Calculated properties

clean TiN(100), reaction [C6H5O3P]H* + Ru(EtCp)2 → [C6H5O3P]Ru(EtCp)* + EtCpH (Ru(EtCp)2 = bis(ethylcyclopentadienyl)ruthenium) at a full inhibitor layer of phenylphosphonic acid (bound by PhPO3H2 → PC6H6O3* + ½ H2; 4.5 per nm²), less one molecule per cell,, slab cell with a surface area of 1.78 nm² by optB88-vdW//r2SCAN+rVV10 (remark: not checked against measurements) -> reaction energy from the separated reactants to the adsorbed products 1.65 eV, net reaction energy with reactants and products at infinite separation 2.36 eV
a-SiO2 (4.1 OH/nm²), reaction O-H* + TiBr4 → O-TiBr3* + HBr at a full inhibitor layer of (dimethylamino)trimethylsilane (bound by SiMe3(NMe2) + H* → SiC3H9* + C2H7N; 2.8 per nm²), slab cell with a surface area of 1.45 nm² by r2SCAN+rVV10 (remark: one patch of a glass that a learned potential made; the slab has a lower form) -> Bader charge of the reacting O atom at the transition state -1.43 e, Bader charge of the reacting H atom at the transition state 0.36 e, Bader charge of the reacting Ti atom at the transition state 2.00 e, Bader charge of the reacting Br atom at the transition state -0.38 e
clean W(110) surface, MoF6 adsorbed on a full inhibitor layer of butanethiol (bound by BuSH → C4H9S* + ½ H2; 6.1 per nm²), slab cell with a surface area of 1.48 nm² by transition-state theory on r2SCAN+rVV10 (remark: not checked against measurements; each molecule is taken to wait as the bound ion; the adsorbed precursor is ionized, so this holds only at about one per cell; with estimated vibrations) -> activation energy of non-dissociative desorption at 400 °C (Arrhenius) 1.52 eV, log10 of the prefactor of molecular desorption in s⁻¹ at 400 °C 15.3, log10 k_des (k_des in s⁻¹) for desorption of the intact molecule at 250 °C 0.6, log10 k_des (k_des in s⁻¹) for desorption of the intact molecule at 400 °C 3.9, log10 k_des (k_des in s⁻¹) for desorption of the intact molecule at 550 °C 6.0
a-HfO2 (6.7 OH/nm²), reaction [C3H7O]* + HfCl4 → Cl* + [C3H7O]HfCl3 at a full inhibitor layer of isopropanol (bound by iPrOH + OH* → C3H7O* + H2O; 5.0 per nm²), slab cell with a surface area of 1.19 nm² by ωB97M-V//r2SCAN+rVV10 (remark: not checked against measurements; one patch of a glass that a learned potential made; other bonds change too) -> reaction energy from the separated reactants to the adsorbed products -0.68 eV, net reaction energy with reactants and products at infinite separation 0.18 eV
amorphous MoO3 with 4.1 OH per nm² (a model of molybdenum's native oxide), bis(cyclopentadienyl)ruthenium adsorbed, 1.46 nm² cell by r2SCAN+rVV10 (remark: not checked against measurements; a structure isn't fully relaxed; an electron probably moves on adsorption; one patch of a glass that a learned potential made; the adsorbed molecule is an ion) -> molecular adsorption energy, E(surface + molecule) − E(surface) − E(molecule) -1.11 eV
clean Cu(111) surface, (tert-butylimido)tris(dimethylamido)tantalum adsorbed on a full inhibitor layer of aniline (bound by aniline → C6H6N* + ½ H2; 5.4 per nm²), less one molecule per cell,, slab cell with a surface area of 1.48 nm² by r2SCAN+rVV10 -> shortest H···H distance between the molecule and an inhibitor 2.15 Å, precursor Ta height above the top non-hydrogen atom of the undisturbed layer 4.1 Å, sum of the Bader net atomic charges over the adsorbed molecule 0.00 e
clean Ru(0001) surface, reaction C8H17S* → C8H17* + S* at a full inhibitor layer of 1-octanethiol (bound by OctSH → C8H17S* + ½ H2; 5.7 per nm²), slab cell with a surface area of 1.57 nm² by r2SCAN+rVV10 (remark: this method missed its lab check on layers' densities and losses) -> barrier height 0.79 eV
amorphous Al2O3 with 7.2 OH per nm², reaction Mo(CO)6 → Mo(CO)5* + CO at a full inhibitor layer of octylphosphonic acid (bound by OctPO3H2 → OctPO3H2*; 4.5 per nm²), less one molecule per cell,, 1.11 nm² cell, gas at 10 Pa by transition-state theory on rev-vdW-DF2//r2SCAN+rVV10 (remark: not checked against measurements; a higher saddle may lie on the way; an unconfirmed saddle; one patch of a glass that a learned potential made; the reference layer relaxed to a lower form; the slab has a lower form; with estimated vibrations) -> log10 of the first-order rate constant for reaction of the adsorbed species, in s⁻¹, at 250 °C -12.7
amorphous WO3, OH coverage 4.1 nm⁻² (native WOx model), reaction O-H* + MoO2Cl2 → O-MoO2Cl* + HCl at a full inhibitor layer of 3-hexyne (bound by hexyne + H* → C6H11*; 2.7 per nm²), less one molecule per cell,, slab cell with a surface area of 1.46 nm² by rev-vdW-DF2//r2SCAN+rVV10 (remark: not checked against measurements; one patch of a glass that a learned potential made) -> reaction energy from the separated reactants to the adsorbed products 0.02 eV, net reaction energy with reactants and products at infinite separation 0.32 eV
clean RuO2(110), reaction HfCl4 → HfCl3* + Cl*, slab cell with a surface area of 1.18 nm² by rev-vdW-DF2//r2SCAN+rVV10 (remark: r2SCAN+rVV10 missed its lab check on barriers; its electronic state is in doubt; r2SCAN+rVV10's magnetism here may be an artefact) -> barrier height measured from the adsorbed state 0.09 eV, ETS − E(separated reactants) -2.98 eV
a-Ta2O5 (4.7 OH/nm²), MoCl5 adsorbed on a full inhibitor layer of butanethiol (bound by BuSH + OH* → C4H9S* + H2O; 3.1 per nm²), less one molecule per cell,, at a gas pressure of 10 Pa, in a 1.27 nm² simulation cell by transition-state theory on optB88-vdW//r2SCAN+rVV10 (remark: not checked against measurements; one patch of a glass that a learned potential made; the slab has a lower form; with estimated vibrations) -> log10 of the equilibrium fractional coverage by the intact molecule at 400 °C, ignoring reactions -2.2
bare Ir(111), reaction Hf(NMe2)4 → Hf(NMe2)3* + NMe2* (Hf(NMe2)4 = tetrakis(dimethylamido)hafnium), 1.02 nm² cell by r2SCAN+rVV10 (remark: crowded by its periodic images; the saddle may be that of another motion) -> Bader charge of the reacting Hf atom at the transition state 2.28 e, Bader charge of the reacting N atom at the transition state -1.02 e
wurtzite CoO(0001) with 5.7 bridging OH per nm² (a model of cobalt's native oxide), carrying the product of Mo(CO)6 → Mo(CO)5* + CO, reaction Mo(CO)5* + H2 → Mo(CO)5(H2) (which leaves the surface), slab cell with a surface area of 1.40 nm² by r2SCAN+rVV10 -> Mo–H separation at the saddle point for the bond that forms 2.46 Å, Mo–O separation at the saddle point for the bond that breaks 3.01 Å, TS imaginary frequency (lower bound) 230 1/cm, ΔZPE‡ relative to the separated reactants 0.09 eV
SiC (4H polytype, (0001) surface, one OH bound to each top Si), reaction Mo(PhEt)2 → Mo(PhEt)* + PhEt (Mo(PhEt)2 = bis(ethylbenzene)molybdenum), slab cell with a surface area of 0.98 nm² by rev-vdW-DF2//r2SCAN+rVV10 (remark: not checked against measurements; on the hexagonally stacked one of this polytype's two terraces) -> net reaction energy with reactants and products at infinite separation 1.20 eV
clean Mo(110) surface, reaction [C4H9S]* + MoF6 → F* + [C4H9S]MoF5* at a full inhibitor layer of butanethiol (bound by BuSH → C4H9S* + ½ H2; 5.9 per nm²), slab cell with a surface area of 1.54 nm² by rev-vdW-DF2//r2SCAN+rVV10 (remark: not checked against measurements; from a constrained structure, not a true saddle; the top may be a constrained point on the way into the layer) -> ETS − E(separated reactants) 0.70 eV
bare (001) face of TiSi2 in the C54 structure (Strukturbericht notation), methoxo(methyl)bis(methylcyclopentadienyl)hafnium adsorbed, slab cell with a surface area of 1.57 nm² by transition-state theory on r2SCAN+rVV10 (remark: not checked against measurements; a lower, reacted state exists; the slab has a lower form) -> activation energy of non-dissociative desorption at 250 °C (Arrhenius) 1.72 eV, log10 of the prefactor of molecular desorption in s⁻¹ at 250 °C 21.5, log10 k_des (k_des in s⁻¹) for desorption of the intact molecule at 150 °C 1.0, log10 k_des (k_des in s⁻¹) for desorption of the intact molecule at 250 °C 4.9, log10 k_des (k_des in s⁻¹) for desorption of the intact molecule at 350 °C 7.6, log10 k_des (k_des in s⁻¹) for desorption of the intact molecule at 450 °C 9.5